Calculated properties

| Crystal | Symmetry | Case | Functional | Remark | Electron affinity [eV] | measured |
|---|---|---|---|---|---|---|
| Mo1 Se1 Te3 W1 | Pm | 2D sheet, 3-layer | r²SCAN+rVV10 | doubtful | 4.49 | - |
| wurtzite ZnSe | P63mc | (11-20) surface, 11.9 Å film | PBE+D3(BJ) | - | 3.68 | ZnSe (F-43m): electron affinity 4.09 eV (300 K) |
| HgInAlO4 | R3m | (11-20) surface, 5.0 Å film | PBEsol+D3(BJ) | - | 4.97 | - |
| Mo1 S4 W1 | - | S_{W}× in a sheet, 36 atoms/cell | r2SCAN meta-GGA | - | 5.07 | - |
| ScAlO3 perovskite | Pnma | (001) surface, 7.5 Å film | MS2 | - | 2.69 | - |
| diamond-cubic Ge | Fd-3m | (001) surface, 9.9 Å film, hydrogen-capped | MS2 | - | 3.42 | - |
| NbOI2 | C2 | sheet, 1 layer | PBE+D3(BJ) | - | 4.44 | - |
| Al1 B1 N2 | Pmn21 | (010) face, 10.1-Å-thick slab | DFT-LDA | - | 4.77 | - |
| Li1 P5 | Pna21 | (100) face, 5.2-Å-thick slab | DFT (PBE) | - | 3.91 | - |
| GeP | - | sheet | DFT-LDA | - | 4.31 | - |
| Ge2 S1 Te1 | Cm | (010) face, 8.1-Å-thick slab | DFT (PBEsol) | - | 4.08 | - |
| Ga1 Li1 Se2 | - | thin (11-20)-oriented layer, ca. 8 Å thick, in the ordered crystal's own setting, outermost Se sites occupied by S | HSE06 hybrid DFT | - | 4.05 | - |